When monoclinic Cu7Sn3 (C2/m) is calculated with DFT (PBEsol), the computed band gap is 0.0 eV.